DFT results

[rev-vdW-DF2] subsurface H_i in Ir(100), 1.7 H nm⁻², minimum-energy site for 2.15 Å ≤ depth ≤ 4.3 Å (remark: this method missed its lab check on pure metals; the real surface reconstructs, unlike this one): reaction energy ΔE for 1/2 H2(g) → absorbed H (ΔE < 0 exothermic) = 0.95 eV
[r2SCAN+rVV10 on rescaled rev-vdW-DF2 geometries] subsurface interstitial B under the Co/Si-terminated CoSi(100) surface, 1.3 B atoms/nm², most stable site 2.15 to 4.3 Å deep (remark: the same calculation in rev-vdW-DF2 missed its lab check on pure metals; the slab may have a lower magnetic state; the clean slab may be magnetic; metastable, as a structure with a displaced host atom lies lower): E_abs = E(host + B) − E(host) − [E(BH3, gas) − 3/2 E(H2, gas)] = 1.41 eV
[rev-vdW-DF2] subsurface interstitial C under the Nb(110) surface, 1.6 C atoms/nm², most stable site 2.15 to 4.3 Å deep (remark: this method missed its lab check on pure metals): energy change on absorbing C from CH4(g) and releasing 2 H2(g) (negative if energetically favourable) = 0.20 eV, ΔE vs. C(ads) = -0.13 eV
[RPBE on rescaled rev-vdW-DF2 geometries] subsurface interstitial N under the Si-terminated IrSi(011) surface, axes b < a < c, 1.3 N atoms/nm², most stable site 2.15 to 4.3 Å deep (remark: the same calculation in rev-vdW-DF2 missed its lab check on pure metals; a whole plane shifted sideways, so it may depend on the slab's size): E_abs = E(host + N) − E(host) − [E(NH3, gas) − 3/2 E(H2, gas)] = 2.94 eV, ΔE vs. N(ads) = 1.06 eV
[r2SCAN+rVV10 on rescaled rev-vdW-DF2 geometries] subsurface O_i in Pd(111), 1.7 O nm⁻², minimum-energy subsurface site no deeper than 2.15 Å (remark: the same calculation in rev-vdW-DF2 missed its lab check on pure metals): oxygen absorption energy from H2O gas with release of H2 gas (positive = endothermic) = 2.88 eV, ΔE vs. O(ads) = 2.00 eV
[rev-vdW-DF2] interstitial H in the subsurface of Al/Ni-terminated NiAl(110), 1.4 H nm⁻², minimum-energy subsurface site no deeper than 2.15 Å (remark: this method missed its lab check on pure metals): reaction energy ΔE for 1/2 H2(g) → absorbed H (ΔE < 0 exothermic) = 0.57 eV, ΔE vs. H(ads) = 0.91 eV
[rev-vdW-DF2] subsurface O_i in Cu(110), 1.8 O nm⁻², minimum-energy subsurface site no deeper than 2.15 Å (remark: this method missed its lab check on pure metals): oxygen absorption energy from H2O gas with release of H2 gas (positive = endothermic) = 2.13 eV, ΔE vs. O(ads) = 1.48 eV
[BEEF-vdW on rescaled rev-vdW-DF2 geometries] subsurface silicon occupying an interstitial position in Al-terminated theta-CuAl2(001), 1.4 Si nm⁻², minimum-energy site for 2.15 Å ≤ depth ≤ 4.3 Å (remark: the same calculation in rev-vdW-DF2 missed its lab check on pure metals; a whole plane shifted sideways, so it may depend on the slab's size; metastable, as a structure with a displaced host atom lies lower): absorption energy (Si taken from solid Si, negative if exothermic) = 1.77 eV, ΔE vs. Si(ads) = 1.73 eV
[rev-vdW-DF2] interstitial N in the subsurface of Si-terminated tetragonal MoSi2(112), 1.2 N nm⁻², minimum-energy site for 2.15 Å ≤ depth ≤ 4.3 Å (remark: this method missed its lab check on pure metals): E_abs = E(host + N) − E(host) − [E(NH3, gas) − 3/2 E(H2, gas)] = 2.62 eV, ΔE vs. N(ads) = 2.72 eV
[RPBE on rescaled rev-vdW-DF2 geometries] interstitial F atom just below the stepped (321) surface of molybdenum, 1.8 F nm⁻², minimum-energy site for 2.15 Å ≤ depth ≤ 4.3 Å (remark: the same calculation in rev-vdW-DF2 missed its lab check on pure metals): energy change on inserting one F atom into the solid from gaseous HF with evolution of ½ H2 gas (negative if energy is released) = 4.45 eV, ΔE vs. F(ads) = 6.17 eV
[RPBE on rescaled rev-vdW-DF2 geometries] O absorbed interstitially just under the Al-terminated Al3Ta(110) surface, 1.4 O nm⁻², minimum-energy site for 2.15 Å ≤ depth ≤ 4.3 Å (remark: the same calculation in rev-vdW-DF2 missed its lab check on pure metals): oxygen absorption energy from H2O gas with release of H2 gas (positive = endothermic) = 1.12 eV, ΔE vs. O(ads) = 2.33 eV
[RPBE on rescaled rev-vdW-DF2 geometries] interstitial P in the subsurface of Al/Ir-terminated IrAl(110), 2.0 P nm⁻², minimum-energy site for 2.15 Å ≤ depth ≤ 4.3 Å (remark: the same calculation in rev-vdW-DF2 missed its lab check on pure metals; a whole plane shifted sideways, so it may depend on the slab's size; metastable, as a structure with a displaced host atom lies lower): E_abs = E(host + P) − E(host) − [E(PH3, gas) − 3/2 E(H2, gas)] = 5.15 eV, ΔE vs. P(ads) = 5.90 eV
[RPBE on rescaled rev-vdW-DF2 geometries] subsurface interstitial F under the Si-terminated TaSi2(10-12) surface, 1.0 F atoms/nm², most stable site 2.15 to 4.3 Å deep (remark: the same calculation in rev-vdW-DF2 missed its lab check on pure metals; a host atom moved far off its site): energy change on inserting one F atom into the solid from gaseous HF with evolution of ½ H2 gas (negative if energy is released) = 2.91 eV, ΔE vs. F(ads) = 3.93 eV
[BEEF-vdW on rescaled rev-vdW-DF2 geometries] subsurface interstitial N under the ferromagnetic Co(0001) surface, 2.1 N nm⁻², minimum-energy site for 2.15 Å ≤ depth ≤ 4.3 Å (remark: the same calculation in rev-vdW-DF2 missed its lab check on pure metals): E_abs = E(host + N) − E(host) − [E(NH3, gas) − 3/2 E(H2, gas)] = 1.72 eV, ΔE vs. N(ads) = 1.09 eV
[BEEF-vdW on rescaled rev-vdW-DF2 geometries] subsurface interstitial H under the Pt(111) surface, 2.1 H atoms/nm², most stable site up to 2.15 Å deep (remark: the same calculation in rev-vdW-DF2 missed its lab check on pure metals): reaction energy ΔE for 1/2 H2(g) → absorbed H (ΔE < 0 exothermic) = 0.47 eV, ΔE vs. H(ads) = 0.78 eV